crystal, symmetry, system, method, remark, result
hexagonal NbCo2, P63/mmc, -, mTASK, -, density of states within about 0.4 eV of the Fermi energy 0.952 states/eV per atom; electron spin polarization in an energy window around EF -28.52 %; largest local magnetic moment (spin contribution) 1.822 μ_B
cubic MnRhCoGe, F-43m, -, r²SCAN, -, density of states within about 0.4 eV of the Fermi energy 0.293 states/eV per atom; electron spin polarization in an energy window around EF 64.56 %; largest local magnetic moment (spin contribution) 3.603 μ_B
tetragonal Sc4RuAg, P4/mmm, "V_Sc (q = 0) center (next to 4 Ag and 9 Sc), 24-atom cell", optPBE-vdW, -, density of states within about 0.4 eV of the Fermi energy 1.057 states/eV per atom
ThSi2-type YSi2, I41/amd, "Gd substituting for Y, 1 in 10", HSE12s, -, density of states within about 0.4 eV of the Fermi energy 0.372 states/eV per atom; electron spin polarization in an energy window around EF 0.29 %; total magnetization of the cell 7.12 μ_B; largest local magnetic moment (spin contribution) 7.145 μ_B
tetragonal CaAuGa6, P4/mmm, -, HSE06, -, density of states within about 0.4 eV of the Fermi energy 0.248 states/eV per atom
tetragonal ScMnAsO, P4/nmm, -, LDA, -, density of states within about 0.4 eV of the Fermi energy 0.427 states/eV per atom; electron spin polarization in an energy window around EF -15.45 %; largest local magnetic moment (spin contribution) 1.576 μ_B
tetragonal Pd5Sn7, I4mm, "O_i (q = 0) center, 36-atom cell", PBEsol, -, density of states within about 0.4 eV of the Fermi energy 0.360 states/eV per atom
tetragonal MoCoPt14, P4/mmm, "V_Pt (q = 0) center (site 3 of 5), 32-atom cell", PBEsol, -, density of states within about 0.4 eV of the Fermi energy 1.287 states/eV per atom; electron spin polarization in an energy window around EF -9.74 %; largest local magnetic moment (spin contribution) 2.034 μ_B
orthorhombic ordered HfTa0.5Nb0.5O4, Cmm2, "V_O (q = 0) center (site 4 of 4), 24-atom cell", PBEsol, -, density of states within about 0.4 eV of the Fermi energy 0.362 states/eV per atom
tetragonal Ca2MgAu, P4/mmm, -, N12, -, density of states within about 0.4 eV of the Fermi energy 0.731 states/eV per atom
orthorhombic IrNiRhAl4, Amm2, -, PBEsol, -, density of states within about 0.4 eV of the Fermi energy 0.394 states/eV per atom
UW3N8, Pm-3m, -, WC, -, density of states within about 0.4 eV of the Fermi energy 0.584 states/eV per atom
orthorhombic SrHf2N3, Immm, -, HSE06, -, density of states within about 0.4 eV of the Fermi energy 0.217 states/eV per atom
CuAl2-type Ta2Ni, -, "In_Ta center, 1 in 16", WC, -, density of states within about 0.4 eV of the Fermi energy 0.906 states/eV per atom
trigonal NiCu3Al2, P3m1, "Si_Al center (site 3 of 4), 6.25% Si", r2SCAN+rVV10, "doubtful: the cells may be in different spin or electronic states, so their differences needn't come from the stated change", density of states within about 0.4 eV of the Fermi energy 0.455 states/eV per atom; total magnetization of the cell 1.907 μ_B
Y3NiGa3Si2, P31m, "neutral Y vacancy, 27-atom cell", SOGGA11, -, density of states within about 0.4 eV of the Fermi energy 0.405 states/eV per atom